Task: estimate the r2SCAN ΔSCF on r2SCAN+rVV10 geometries result for a C atom (bonded to O and Mo; one of 5 alike) of intact adsorbed Mo(CO)6 on hydroxylated (0001) surface of wurtzite ZnO with 5.6 bridging OH groups per nm² (coverage = 0.92/nm2) (remark: its lab check passed, but had no case like this; the slab has an unscreened polarization field; the slab's own field lowers the top's lines by roughly 0.2 eV against the substrate's; a bond of the surface opens).
Answer: core-level C 1s binding energy (from the vacuum level of the adsorbate-free surface, calibrated to one measured line) 289.75 eV

Q: What does RPBE ΔSCF on r2SCAN+rVV10 geometries give for a C atom (bonded to 3 C) of intact adsorbed Pt(MeCp)Me3 on clean, distorted cubic TaN(100) surface (coverage = 0.65/nm2) (remark: its lab check passed, but had no case like this; the thin slab distorts; the surface is metastable, as it has a lower form; partly dissociated, with a bond stretched by over 18%; the slab is probably too thin, so it may be 0.4 eV off)?
A: The core-level C 1s binding energy (from the Fermi level, calibrated to one measured line) is 284.56 eV.

Task: estimate the r2SCAN ΔSCF on r2SCAN+rVV10 geometries result for a C atom (bonded to H, 2 C and Zr; one of 5 alike) of intact adsorbed ZrCp(NMe2)3 on clean m-HfO2(-111) (coverage = 0.76/nm2) (remark: its lab check passed, but had no case like this).
Answer: core-level C 1s binding energy (from the vacuum level of the adsorbate-free surface, calibrated to one measured line) 289.76 eV

Q: What does r2SCAN ΔSCF on r2SCAN+rVV10 geometries give for a C atom (in C6H18N3Sn; bonded to 3 H and N; one of 6 alike) of reacted Sn(NMe2)4 (split into C6H18N3Sn (on Ni and Si) and C2H6N (on Si)) on bare NiSi(010), in the setting Pnma, whose b is the shortest axis (coverage 0.44 per nm²) (remark: its lab check passed, but had no case like this; the thin slab distorts; the surface is metastable, as it has a lower form; other products may be lower)?
A: The core-level C 1s binding energy (from the Fermi level, calibrated to one measured line) is 285.64 eV.

Task: estimate the PBEsol ΔSCF on r2SCAN+rVV10 geometries result for a C atom (bonded to N and 2 C, and to La of the surface) of intact adsorbed aniline on bare (0001)-oriented slab of hexagonal La2O3 (coverage = 0.83/nm2) (remark: its lab check passed, but had no case like this; a little less sure, as it converged slowly).
Answer: core-level C 1s binding energy (from the vacuum level of the adsorbate-free surface, calibrated to one measured line) 290.94 eV

Q: What does PBEsol ΔSCF on r2SCAN+rVV10 geometries give for a surface C atom (bonded to 3 H, and to N of the adsorbate; 1.0 Å below the adsorbate-free surface's top heavy atom) beside reacted NH (turned into CH4N (with CH3 from the slab, on Si)) on α-cristobalite SiO2(101) with 2.4 OSiMe3 and 2.4 OH per nm² (coverage 0.61 per nm²) (remark: its lab check passed, but had no case like this; one of several forms of this termination; other products may be lower)?
A: The core-level C 1s binding energy (from the vacuum level of the adsorbate-free surface, calibrated to one measured line) is 290.66 eV.

Task: estimate the r2SCAN ΔSCF on r2SCAN+rVV10 geometries result for a C atom (in C9H21O3Ti; bonded to 3 H and C; one of 6 alike) of the adsorbed product of the step Si-H* + Ti(OiPr)4 → Si-Ti(OiPr)3* + iPrOH on Si0.5Ge0.5(100)(2×1) surface with one hydrogen atom bonded to each end of every dimer (coverage = 0.82/nm2) (remark: its lab check passed, but had no case like this; one random arrangement of the alloy; the product may have lower forms).
Answer: core-level C 1s binding energy (from the vacuum level of the adsorbate-free surface, calibrated to one measured line) 289.85 eV

Q: What does RPBE ΔSCF on r2SCAN+rVV10 geometries give for a C atom (bonded to H, 2 C and Mo; C-C 1.45 to 1.48 Å, C-Mo 2.27 Å) of intact adsorbed Mo(C6H6)2 on bare W(110) surface (coverage = 0.88/nm2) (remark: its lab check passed, but had no case like this; partly dissociated, with a bond stretched by over 18%)?
A: The core-level C 1s binding energy (from the Fermi level, calibrated to one measured line) is 283.72 eV.

Task: estimate the r2SCAN ΔSCF on r2SCAN+rVV10 geometries result for a C atom (bonded to 3 H and C; C-C 1.47 Å) of intact adsorbed acetylacetone (enol) on F-covered AlN(0001) (3 F per 4 topmost Al) (coverage = 1.00/nm2) (remark: its lab check passed, but had no case like this; the slab has an unscreened polarization field; the slab's own field lowers the top's lines by roughly 0.55 eV against the substrate's; a bond of the surface opens).
Answer: core-level C 1s binding energy (from the vacuum level of the adsorbate-free surface, calibrated to one measured line) 290.60 eV

Task: estimate the r2SCAN ΔSCF on r2SCAN+rVV10 geometries result for a C atom (in C3H9Si; bonded to 3 H and Si; one of 3 alike) of the adsorbed product of the step C-H* + SiMe3(NMe2) → C-SiMe3* + HNMe2 on diamond(111)-H, every outermost C atom singly capped by H (coverage = 1.14/nm2) (remark: its lab check passed, but had no case like this; the product may have lower forms).
Answer: core-level C 1s binding energy (from the vacuum level of the adsorbate-free surface, calibrated to one measured line) 288.35 eV, core-level C 1s binding-energy shift (relative to the substrate's own line) 0.15 eV, initial-state part of the C 1s shift (relative to the substrate's own line) -0.66 eV and final-state (screening) part of the C 1s shift (relative to the substrate's own line) 0.81 eV

Q: What does HSE06 ΔSCF on r2SCAN+rVV10 geometries give for a C atom (in C5H12CuNO; bonded to 3 H and C) of the adsorbed product of the step Si-H* + Cu(dmap)2 → Si-Cu(dmap)* + Hdmap (dmap = 1-dimethylamino-2-propoxo) on (2×1)-reconstructed Si(100) surface with each dimer atom capped by one H (coverage = 0.85/nm2) (remark: its lab check passed, but had no case like this; the product may have lower forms)?
A: The core-level C 1s binding energy (from the vacuum level of the adsorbate-free surface, calibrated to one measured line) is 289.14 eV.

Q: What does PBEsol ΔSCF on r2SCAN+rVV10 geometries give for a C atom (in a molecule with no bond to the surface; bonded to 3 H and Al; one of 2 alike) of intact adsorbed AlMe2(OiPr) on Ru(0001) with one fcc-bound H atom per top-layer Ru atom (coverage = 0.99/nm2) (remark: its lab check passed, but had no case like this; at best metastable, as a reacted form is lower)?
A: The core-level C 1s binding energy (from the Fermi level, calibrated to one measured line) is 283.00 eV.

Q: What does PBEsol ΔSCF on r2SCAN+rVV10 geometries give for a C atom (bonded to 3 F and C) of intact adsorbed CF3COOH on hydroxylated monoclinic ZrO2(-111) surface (4.5 bridging OH/nm²) (coverage = 0.75/nm2) (remark: its lab check passed, but had no case like this; at best metastable, as a reacted form is lower; a bond of the surface opens)?
A: The core-level C 1s binding energy (from the vacuum level of the adsorbate-free surface, calibrated to one measured line) is 296.60 eV.

Q: What does r2SCAN ΔSCF on r2SCAN+rVV10 geometries give for a C atom (in C9H17N2Zr; bonded to H, 2 C and Zr; one of 5 alike) of the adsorbed product of the step O-H* + ZrCp(NMe2)3 → O-Zr(C5H5)(NMe2)2* + HNMe2 on hydroxylated cubic bixbyite In2O3(111) (3.4 bridging OH/nm²) (coverage = 0.56/nm2) (remark: its lab check passed, but had no case like this; the product may have lower forms)?
A: The core-level C 1s binding energy (from the vacuum level of the adsorbate-free surface, calibrated to one measured line) is 289.50 eV.

Task: estimate the HSE06 ΔSCF on r2SCAN+rVV10 geometries result for a C atom (bonded to H, O and 2 C) of intact adsorbed iPrOH on bare anatase TiO2(101) (coverage 0.86 per nm²).
Answer: core-level C 1s binding energy (from the vacuum level of the adsorbate-free surface, calibrated to one measured line) 292.22 eV

Q: What does RPBE ΔSCF on r2SCAN+rVV10 geometries give for a C atom (in C11H10Co2O5; bonded to 3 H and C; one of 3 alike) of the adsorbed product of the step CCTBA → CO* + C11H10Co2O5* (CCTBA dissociates at its Co-C bond) on bare Al(111) (coverage 0.91 per nm²) (remark: its lab check passed, but had no case like this; the product may have lower forms)?
A: The core-level C 1s binding energy (from the Fermi level, calibrated to one measured line) is 284.66 eV.

Task: estimate the PBEsol ΔSCF on r2SCAN+rVV10 geometries result for a C atom (in C8H24N4Ta; bonded to 3 H and N; one of 8 alike) of the adsorbed product of the step Ge-H* + Ta(NMe2)5 → Ge-Ta(NMe2)4* + HNMe2 on (2×1)-reconstructed Ge(100) surface with each dimer atom capped by one H (coverage = 0.78/nm2) (remark: its lab check passed, but had no case like this; the product may have lower forms).
Answer: core-level C 1s binding energy (from the vacuum level of the adsorbate-free surface, calibrated to one measured line) 290.83 eV

Q: What does r2SCAN ΔSCF on r2SCAN+rVV10 geometries give for a C atom (bonded to H and 2 C) of intact adsorbed hexafluoroacetylacetone (enol) on bare (110) face of GaAs (coverage = 0.74/nm2) (remark: its lab check passed, but had no case like this)?
A: The core-level C 1s binding energy (from the vacuum level of the adsorbate-free surface, calibrated to one measured line) is 289.00 eV.

Q: What does r2SCAN ΔSCF on r2SCAN+rVV10 geometries give for a C atom (in C12H9Co2O6; bonded to O and Co; C-O 1.14 Å, C-Co 1.77 Å; one of 3 alike) of reacted dicobalt hexacarbonyl tert-butylacetylene (split into C12H9Co2O6 (on N and Si) and H (on N)) on pristine β-Si3N4(0001) (coverage = 0.67/nm2) (remark: its lab check passed, but had no case like this; the surface is metastable, as it has a lower form; other products may be lower; less sure, as electrons probably drifted into a level that the hole pulls down)?
A: The core-level C 1s binding energy (from the vacuum level of the adsorbate-free surface, calibrated to one measured line) is 292.09 eV.

Q: What does PBEsol ΔSCF on r2SCAN+rVV10 geometries give for a C atom (bonded to 3 H and N; one of 6 alike) of intact adsorbed In(NMe2)3 on hydroxyl-terminated α-Al2O3(0001) at a bridging OH coverage of 15.3 nm⁻² (coverage = 0.73/nm2) (remark: its lab check passed, but had no case like this)?
A: The core-level C 1s binding energy (from the vacuum level of the adsorbate-free surface, calibrated to one measured line) is 289.93 eV.

Q: What does HSE06 ΔSCF on r2SCAN+rVV10 geometries give for a surface C atom (bonded to H and 3 Si; level with the adsorbate-free surface's top heavy atom) beside reacted HBr (split into Br (on Si) and H (on C)) on adsorbate-free 4H-SiC(11-20) surface (coverage = 0.93/nm2) (remark: its lab check passed, but had no case like this; other products may be lower)?
A: The core-level C 1s binding energy (from the vacuum level of the adsorbate-free surface, calibrated to one measured line) is 288.86 eV and the core-level C 1s binding-energy shift (relative to the substrate's own line) is 0.96 eV.

Task: estimate the r2SCAN ΔSCF on r2SCAN+rVV10 geometries result for a C atom (bonded to 3 H and N) of intact adsorbed HNEtMe on bare CoSi2(111), ending in a Si-Co-Si trilayer (coverage 0.91 per nm²) (remark: its lab check passed, but had no case like this).
Answer: core-level C 1s binding energy (from the Fermi level, calibrated to one measured line) 286.00 eV

Q: What does RPBE ΔSCF on r2SCAN+rVV10 geometries give for a C atom (in C6O5W; bonded to W, and to 2 Si and 2 Ti of the surface) of reacted W(CO)6 (split into C6O5W (on Si and Ti) and O (on Si and Ti)) on bare C54-TiSi2(001) (coverage 0.64 per nm²) (remark: its lab check passed, but had no case like this; the thin slab distorts; the surface is metastable, as it has a lower form; other products may be lower)?
A: The core-level C 1s binding energy (from the Fermi level, calibrated to one measured line) is 282.84 eV.

Task: estimate the PBEsol ΔSCF on r2SCAN+rVV10 geometries result for a C atom (bonded to O and 2 C, and to O of the surface) of intact adsorbed hexafluoroacetylacetone (enol) on bare MgO(100) (coverage 0.71 per nm²) (remark: its lab check passed, but had no case like this; at best metastable, as a reacted form is lower; a bond of the surface opens).
Answer: core-level C 1s binding energy (from the vacuum level of the adsorbate-free surface, calibrated to one measured line) 293.04 eV

Task: estimate the RPBE ΔSCF on r2SCAN+rVV10 geometries result for a C atom (in C11H10Co2O5; bonded to O and Co) of the adsorbed product of the step CCTBA → CO* + C11H10Co2O5* (CCTBA dissociates at its Co-C bond) on bare Cu(111) surface (coverage = 1.14/nm2) (remark: its lab check passed, but had no case like this; the product may have lower forms).
Answer: core-level C 1s binding energy (from the Fermi level, calibrated to one measured line) 286.36 eV

Q: What does RPBE ΔSCF on r2SCAN+rVV10 geometries give for a C atom (in C2H5Zn; bonded to 2 H, C and Zn) of the adsorbed product of the step ZnEt2 → ZnEt* + Et* on bare TiN(100) (coverage 0.86 per nm²) (remark: its lab check passed, but had no case like this; the product may have lower forms)?
A: The core-level C 1s binding energy (from the Fermi level, calibrated to one measured line) is 283.92 eV.

Task: estimate the r2SCAN ΔSCF on r2SCAN+rVV10 geometries result for a C atom (bonded to 3 H and C) of intact adsorbed BuPO3H2 on bare Mo(110) surface (coverage = 0.65/nm2) (remark: its lab check passed, but had no case like this).
Answer: core-level C 1s binding energy (from the Fermi level, calibrated to one measured line) 284.73 eV

Task: estimate the PBEsol ΔSCF on r2SCAN+rVV10 geometries result for a C atom (bonded to H and 2 C, and to Al and Ru of the surface; one of 2 alike) of intact adsorbed RuCp2 on bare (110) face of RuAl (coverage = 1.00/nm2) (remark: its lab check passed, but had no case like this; partly dissociated, with a bond stretched by over 18%; at best metastable, as a reacted form is lower).
Answer: core-level C 1s binding energy (from the Fermi level, calibrated to one measured line) 284.55 eV

Q: What does RPBE ΔSCF on r2SCAN+rVV10 geometries give for a C atom (bonded to 2 O and C) of intact adsorbed acetic acid on bare Pt(111) surface (coverage = 0.94/nm2)?
A: The core-level C 1s binding energy (from the Fermi level, calibrated to one measured line) is 287.53 eV.

Q: What does RPBE ΔSCF on r2SCAN+rVV10 geometries give for a C atom (in C8H13Pt; bonded to H, 2 C and Pt, and to Ta of the surface) of reacted Pt(MeCp)Me3 (split into C8H13Pt (on Ta) and CH3 (on Ta)) on bare Ta(110) (coverage 0.81 per nm²) (remark: its lab check passed, but had no case like this; other products may be lower)?
A: The core-level C 1s binding energy (from the Fermi level, calibrated to one measured line) is 284.36 eV.